First-principles data

Au6O30Pd19Pt2 (space group Immm), gap: HSE06, wavelength: 193, period: 100, width: 30, height: 150 / r2SCAN, with independent particles / film n at 193 nm: 1.96 / film extinction coefficient at 193 nm: 1.46
Cl8S10Sn7Te3 (space group P1), gap: HSE06, wavelength: 193, period: 100, width: 30, height: 150 / r2SCAN+rVV10 with the gap of HSE06, with independent particles / film n at 193 nm: 2.26 / film extinction coefficient at 193 nm: 1.41
BrF3O4Sb4 (space group Pc), gap: G0W0, wavelength: 193, period: 100, width: 30, height: 150 / r2SCAN+rVV10 with the gap of G0W0@r2SCAN, with independent particles / film n at 193 nm: 2.52 / film extinction coefficient at 193 nm: 1.06
H6IrY (space group R-3m), gap: G0W0, wavelength: 193, period: 100, width: 30, height: 150 / r2SCAN with the gap of G0W0@r2SCAN, with independent particles / film n at 193 nm: 2.49 / film extinction coefficient at 193 nm: 1.58
KO6Sb2Ta (space group Pa-3), gap: G0W0, wavelength: 193, period: 100, width: 30, height: 150 / r2SCAN with the gap of G0W0@r2SCAN, with independent particles / film n at 193 nm: 2.51 / film extinction coefficient at 193 nm: 0.97
Li3Se4 (space group P-6m2), gap: HSE06, wavelength: 193, period: 100, width: 30, height: 150 / r2SCAN+D4, with independent particles / film n at 193 nm: 2.47 / film extinction coefficient at 193 nm: 0.98
Sn17Te7S24Cl20 (space group P1), gap: HSE06, wavelength: 193, period: 100, width: 30, height: 150 / r2SCAN+rVV10 with the gap of HSE06, with independent particles / film n at 193 nm: 2.20 / film extinction coefficient at 193 nm: 1.40
Ba2O3Pt (space group Immm), gap: HSE06, wavelength: 193, period: 100, width: 30, height: 150 / r2SCAN with the gap of HSE06, with independent particles / film n at 193 nm: 2.33 / film extinction coefficient at 193 nm: 1.06
CaDy3Ni6O2P6 (space group P4mm), gap: HSE06, wavelength: 193, period: 100, width: 30, height: 150 / r2SCAN, with independent particles / film n at 193 nm: 2.03 / film extinction coefficient at 193 nm: 1.30
GaVO4 (space group P2/c), gap: HSE06, wavelength: 193, period: 100, width: 30, height: 150 / r2SCAN with the gap of HSE06, with independent particles / film n at 193 nm: 2.19 / film extinction coefficient at 193 nm: 1.18
NiO6V2 (space group C2/m), gap: G0W0, wavelength: 193, period: 100, width: 30, height: 150 / r2SCAN+U with the gap of VASP's G0W0@r2SCAN, with independent particles / film n at 193 nm: 2.24 / film extinction coefficient at 193 nm: 1.26
CdGa2In7N9O (space group P1), gap: HSE06, wavelength: 193, period: 100, width: 28, height: 150 / r2SCAN with the gap of HSE06, with independent particles / film n at 193 nm: 2.21 / film extinction coefficient at 193 nm: 1.16
BiCl6Sc (space group R3), gap: HSE06, wavelength: 193, period: 100, width: 30, height: 200 / r2SCAN with the gap of HSE06, with independent particles / film n at 193 nm: 2.18 / film extinction coefficient at 193 nm: 1.17
Co2Fe4Se5Te (space group Pm), gap: HSE06, wavelength: 193, period: 100, width: 30, height: 150 / r2SCAN with the gap of HSE06, with independent particles / film n at 193 nm: 2.17 / film extinction coefficient at 193 nm: 1.11
SrCa6Pd3O12 (space group C2), gap: own, wavelength: 193, period: 100, width: 30, height: 150 / r2SCAN, with independent particles / film n at 193 nm: 1.45 / film extinction coefficient at 193 nm: 0.74